We ran DFT (PBEsol) on a (11-20)-cut slab of KPZn (thickness ~8 Å, Rb replacing the outermost K atoms) and found that its mean distance to the nearest neighbour is 2.552 Å, its height between the outermost atoms is 7.107 Å and its distance from a replaced site to the nearest atom of the rest of the film is 3.347 Å.
When the (100) surface of La3Cu2Zn7 (C2/m) (8.8 Å film) is calculated with r2SCAN meta-GGA, the mean distance to the nearest neighbour is 2.663 Å, the distance between the film's outermost nuclei is 7.583 Å and the shortest distance between two atoms is 2.418 Å.
We ran r2SCAN meta-GGA on the cubic ordered Ba0.5Sr0.25Ca0.25 (110) surface (F-43m) (6.6 Å thick layer) and found that its mean distance to the nearest neighbour is 3.905 Å, its distance between the film's outermost nuclei is 3.596 Å and its shortest distance between two atoms is 3.813 Å.
We ran DFT (PBEsol) on the cubic F6GaNb (001) surface (Fm-3m) (9.0 Å thick layer) and found that its mean distance to the nearest neighbour is 1.936 Å, its distance between the film's outermost nuclei is 7.563 Å and its shortest distance between two atoms is 1.859 Å.
We ran r2SCAN meta-GGA on the monoclinic Pt5Sn (100) surface (C2/m) (8.3 Å thick layer) and found that its mean distance to the nearest neighbour is 2.667 Å, its distance between the film's outermost nuclei is 6.816 Å and its shortest distance between two atoms is 2.648 Å.
We ran r2SCAN meta-GGA on the rhombohedral InRhSrZn (11-20) surface (R3m) (4.4 Å thick layer) and found that its mean distance to the nearest neighbour is 2.660 Å, its distance between the film's outermost nuclei is 2.841 Å and its shortest distance between two atoms is 2.425 Å.
When the trigonal BGaN2 (11-20) surface (P3m1) (4.3 Å thick layer) is calculated with HSE06 hybrid DFT, the mean distance to the nearest neighbour is 1.578 Å, the distance between the film's outermost nuclei is 3.098 Å and the shortest distance between two atoms is 1.421 Å.
We ran r2SCAN meta-GGA on the tetragonal ordered RbCl0.8I0.2 (100) surface (I4/mmm) (9.6 Å thick layer) and found that its mean distance to the nearest neighbour is 3.286 Å, its distance between the film's outermost nuclei is 8.695 Å and its shortest distance between two atoms is 3.227 Å.
We ran r2SCAN meta-GGA on the tetragonal AlBaGa3 (100) surface (I4mm) (6.8 Å thick layer) and found that its mean distance to the nearest neighbour is 2.825 Å, its distance between the film's outermost nuclei is 4.913 Å and its shortest distance between two atoms is 2.633 Å.
When the tetragonal ordered Mg0.4Cd0.6Te (100) surface (I-4m2) (4.6 Å thick layer) is calculated with r2SCAN meta-GGA, the mean distance to the nearest neighbour is 2.744 Å, the distance between the film's outermost nuclei is 2.845 Å and the shortest distance between two atoms is 2.724 Å.
When the orthorhombic GaTeY2 (001) surface (Cmcm) (6.2 Å thick layer) is calculated with r2SCAN meta-GGA, the mean distance to the nearest neighbour is 2.914 Å, the distance between the film's outermost nuclei is 4.514 Å and the shortest distance between two atoms is 2.664 Å.
We ran DFT (PBEsol) on a (110)-cut slab of BiMnO4 (~8 Å thick, indexed on the ordered crystal's axes, outermost O replaced by Se) and found that its mean distance to the nearest neighbour is 1.983 Å, its height between the outermost atoms is 9.334 Å and its distance from a replaced site to the nearest atom of the rest of the film is 2.391 Å.
When the (001) surface of YAu3 (Pmmn) (15.3 Å film) is calculated with DFT (PBEsol), the mean distance to the nearest neighbour is 2.884 Å, the distance between the film's outermost nuclei is 13.20 Å and the shortest distance between two atoms is 2.836 Å.
When the cubic CoGa2Ru (110) surface (Fm-3m) (6.2 Å thick layer) is calculated with r2SCAN meta-GGA, the mean distance to the nearest neighbour is 2.509 Å, the distance between the film's outermost nuclei is 4.377 Å and the shortest distance between two atoms is 2.478 Å.
When the rhombohedral BiMg5 (10-10) surface (R32) (4.8 Å thick layer) is calculated with r2SCAN meta-GGA, the mean distance to the nearest neighbour is 3.024 Å, the distance between the film's outermost nuclei is 4.679 Å and the shortest distance between two atoms is 2.932 Å.
When a sheet of MoSSe (R3m) (1 layer) is calculated with HSE06+D3, the mean distance to the nearest neighbour is 2.428 Å, the height between the outermost atoms is 3.204 Å and the lattice constant a is 3.200 Å.